DFT results

## Ba5B4O10F2 (C2/c), CB electrons
HSE06 + spin-orbit coupling results
Seebeck coefficient at 900 K (doping 1e+18 per cm³): -631 μV/K
Seebeck coefficient at 900 K (doping 1e+19 per cm³): -434 μV/K
Seebeck coefficient at 900 K (doping 1e+20 per cm³): -244 μV/K
Seebeck coefficient at 900 K (doping 1e+21 per cm³): -76 μV/K

## K2Cu2ThS4 (C2/m), CB electrons
r2SCAN + spin-orbit coupling results
remark: The undoped crystal's own electrons and holes change the coefficient by 10 μV/K or more up to 10¹⁸ per cm³ at 900 K, and the second set's often at heavier doping and lower temperature too. Those values hang on the gap, and on giving electrons and holes the same relaxation time. r2SCAN usually makes a gap too narrow. HSE06 gives these bands a gap of 1.95 eV
Seebeck coefficient at 900 K (doping 1e+18 per cm³): -650 μV/K
Seebeck coefficient at 900 K (doping 1e+19 per cm³): -465 μV/K
Seebeck coefficient at 900 K (doping 1e+20 per cm³): -267 μV/K
Seebeck coefficient at 900 K (doping 1e+21 per cm³): -80 μV/K

## BiTeCl (P6_3mc), valence-band holes
r2SCAN + spin-orbit coupling results
remark: The undoped crystal's own electrons and holes change the coefficient by 10 μV/K or more up to 10¹⁸ per cm³ at 600 K and up to 10¹⁹ at 900 K, and the second set's often at heavier doping and lower temperature too. Those values, of which some even have their sign reversed, hang on the gap, and on giving electrons and holes the same relaxation time. r2SCAN usually makes a gap too narrow. HSE06 gives these bands a gap of 0.78 eV
Seebeck coefficient at 900 K (doping 1e+18 per cm³): -3 μV/K
Seebeck coefficient at 900 K (doping 1e+19 per cm³): 357 μV/K
Seebeck coefficient at 900 K (doping 1e+20 per cm³): 207 μV/K
Seebeck coefficient at 900 K (doping 1e+21 per cm³): 104 μV/K

## CaHfO3 (R-3c), electrons
HSE06 + spin-orbit coupling results
Seebeck coefficient at 900 K (doping 1e+18 per cm³): -605 μV/K
Seebeck coefficient at 900 K (doping 1e+19 per cm³): -409 μV/K
Seebeck coefficient at 900 K (doping 1e+20 per cm³): -229 μV/K
Seebeck coefficient at 900 K (doping 1e+21 per cm³): -122 μV/K

## Ag2PdSnF8 (P-1), electrons
r2SCAN + spin-orbit coupling results
remark: The undoped crystal's own electrons and holes change the coefficient by 10 μV/K or more up to 10¹⁸ per cm³ at 900 K, and the second set's often at heavier doping and lower temperature too. Those values hang on the gap, and on giving electrons and holes the same relaxation time. r2SCAN usually makes a gap too narrow. HSE06 gives these bands a gap of 2.94 eV
Seebeck coefficient at 900 K (doping 1e+18 per cm³): -455 μV/K
Seebeck coefficient at 900 K (doping 1e+19 per cm³): -580 μV/K
Seebeck coefficient at 900 K (doping 1e+20 per cm³): -388 μV/K
Seebeck coefficient at 900 K (doping 1e+21 per cm³): -184 μV/K

## chalcopyrite MgGeP2, CB electrons
r2SCAN + spin-orbit coupling results
Seebeck coefficient at 900 K (doping 1e+18 per cm³): -676 μV/K
Seebeck coefficient at 900 K (doping 1e+19 per cm³): -478 μV/K
Seebeck coefficient at 900 K (doping 1e+20 per cm³): -285 μV/K
Seebeck coefficient at 900 K (doping 1e+21 per cm³): -132 μV/K

## BaTiN2 (P4/nmm), CB electrons
HSE06 + spin-orbit coupling results
Seebeck coefficient at 900 K (doping 1e+18 per cm³): -559 μV/K
Seebeck coefficient at 900 K (doping 1e+19 per cm³): -361 μV/K
Seebeck coefficient at 900 K (doping 1e+20 per cm³): -165 μV/K

## ε-VO(PO4) (Cc), electrons
HSE06 + spin-orbit coupling results
Seebeck coefficient at 900 K (doping 1e+18 per cm³): -809 μV/K
Seebeck coefficient at 900 K (doping 1e+19 per cm³): -610 μV/K
Seebeck coefficient at 900 K (doping 1e+20 per cm³): -412 μV/K
Seebeck coefficient at 900 K (doping 1e+21 per cm³): -217 μV/K

## ZnCl2 (I-42d), CB electrons
r2SCAN + spin-orbit coupling results
Seebeck coefficient at 900 K (doping 1e+18 per cm³): -533 μV/K
Seebeck coefficient at 900 K (doping 1e+19 per cm³): -336 μV/K
Seebeck coefficient at 900 K (doping 1e+20 per cm³): -155 μV/K

## NaCl-type ScAs, valence-band holes
HSE06 + spin-orbit coupling results
Seebeck coefficient at 900 K (doping 1e+18 per cm³): -15 μV/K
Seebeck coefficient at 900 K (doping 1e+19 per cm³): -15 μV/K
Seebeck coefficient at 900 K (doping 1e+20 per cm³): -13 μV/K
Seebeck coefficient at 900 K (doping 1e+21 per cm³): 5 μV/K

## ZrTe (P-6m2), CB electrons
r2SCAN + spin-orbit coupling results
remark: The undoped crystal's own electrons and holes change the coefficient by 10 μV/K or more up to 10²⁰ per cm³ at 300 K, up to 10²¹ at 600 K and up to 10²¹ at 900 K, and the second set's often at heavier doping and lower temperature too. Those values, of which some even have their sign reversed, hang on the overlap, and on giving electrons and holes the same relaxation time. r2SCAN can close a real gap. HSE06 gives these bands no gap
Seebeck coefficient at 900 K (doping 1e+18 per cm³): 26 μV/K
Seebeck coefficient at 900 K (doping 1e+19 per cm³): 24 μV/K
Seebeck coefficient at 900 K (doping 1e+20 per cm³): 10 μV/K
Seebeck coefficient at 900 K (doping 1e+21 per cm³): -108 μV/K

## Ca3PN (Pm-3m), CB electrons
r2SCAN + spin-orbit coupling results
Seebeck coefficient at 900 K (doping 1e+18 per cm³): -586 μV/K
Seebeck coefficient at 900 K (doping 1e+19 per cm³): -395 μV/K
Seebeck coefficient at 900 K (doping 1e+20 per cm³): -207 μV/K
Seebeck coefficient at 900 K (doping 1e+21 per cm³): -72 μV/K